formula  space group  functional  result
Th3Bi4  I-43d  r2SCAN+rVV10  average volume of thorium atoms by Bader partitioning 25.5 Å^3; average volume of bismuth atoms by Bader partitioning 36.5 Å^3
TlRe3Se4Cl2  P-1, #2  r2SCAN+rVV10  average volume of thallium atoms by Bader partitioning 31.2 Å^3; average volume of rhenium atoms by Bader partitioning 14.0 Å^3; average volume of selenium atoms by Bader partitioning 27.5 Å^3; average volume of chlorine atoms by Bader partitioning 26.5 Å^3
W3Mo4  I4/mmm  r2SCAN  average volume of tungsten atoms by Bader partitioning 16.4 Å^3; average volume of molybdenum atoms by Bader partitioning 15.3 Å^3
Ba2Au6GeSi  C2/m  r2SCAN  average volume of barium atoms by Bader partitioning 27.2 Å^3; average volume of gold atoms by Bader partitioning 26.2 Å^3; average volume of germanium atoms by Bader partitioning 17.3 Å^3; average volume of silicon atoms by Bader partitioning 10.5 Å^3
Zr3Ni4Ge2Si2  Immm, #71  r2SCAN  average volume of zirconium atoms by Bader partitioning 13.5 Å^3; average volume of nickel atoms by Bader partitioning 13.0 Å^3; average volume of germanium atoms by Bader partitioning 19.4 Å^3; average volume of silicon atoms by Bader partitioning 14.1 Å^3
GdMo4C4  I4/m  r2SCAN  average volume of gadolinium atoms by Bader partitioning 14.8 Å^3; average volume of molybdenum atoms by Bader partitioning 13.7 Å^3; average volume of carbon atoms by Bader partitioning 11.2 Å^3
CrRhPd2  P4/mmm, #123  r2SCAN  average volume of chromium atoms by Bader partitioning 10.3 Å^3; average volume of rhodium atoms by Bader partitioning 15.9 Å^3; average volume of palladium atoms by Bader partitioning 15.6 Å^3
Ti4TaPt5  P4/mmm, #123  r2SCAN  average volume of titanium atoms by Bader partitioning 9.8 Å^3; average volume of tantalum atoms by Bader partitioning 13.4 Å^3; average volume of platinum atoms by Bader partitioning 20.5 Å^3
FeNi4Al5  P4/mmm, #123  r2SCAN  average volume of iron atoms by Bader partitioning 17.4 Å^3; average volume of nickel atoms by Bader partitioning 17.8 Å^3; average volume of aluminum atoms by Bader partitioning 6.1 Å^3
Zr2Fe3Si  P63/mmc  r2SCAN  average volume of zirconium atoms by Bader partitioning 14.0 Å^3; average volume of iron atoms by Bader partitioning 14.3 Å^3; average volume of silicon atoms by Bader partitioning 17.0 Å^3
K3SbO4  P2/c, #13  r2SCAN  average volume of potassium atoms by Bader partitioning 18.9 Å^3; average volume of antimony atoms by Bader partitioning 9.8 Å^3; average volume of oxygen atoms by Bader partitioning 15.7 Å^3
Hf5ZrIn6  Immm  r2SCAN  average volume of hafnium atoms by Bader partitioning 18.6 Å^3; average volume of zirconium atoms by Bader partitioning 17.9 Å^3; average volume of indium atoms by Bader partitioning 24.4 Å^3
LaZn4Si3  P4/mmm, #123  r2SCAN  average volume of lanthanum atoms by Bader partitioning 21.9 Å^3; average volume of zinc atoms by Bader partitioning 15.2 Å^3; average volume of silicon atoms by Bader partitioning 20.1 Å^3
La2Ni3RuSn4  P-4m2, #115  r2SCAN  average volume of lanthanum atoms by Bader partitioning 22.3 Å^3; average volume of nickel atoms by Bader partitioning 16.8 Å^3; average volume of ruthenium atoms by Bader partitioning 21.6 Å^3; average volume of tin atoms by Bader partitioning 22.4 Å^3
YMn4B4  P2/c, #13  r2SCAN  average volume of yttrium atoms by Bader partitioning 14.5 Å^3; average volume of manganese atoms by Bader partitioning 10.5 Å^3; average volume of boron atoms by Bader partitioning 10.6 Å^3
BaGdZn3GaO7  P63mc, #186  r2SCAN  average volume of barium atoms by Bader partitioning 25.6 Å^3; average volume of gadolinium atoms by Bader partitioning 14.5 Å^3; average volume of zinc atoms by Bader partitioning 10.7 Å^3; average volume of gallium atoms by Bader partitioning 8.7 Å^3; average volume of oxygen atoms by Bader partitioning 14.5 Å^3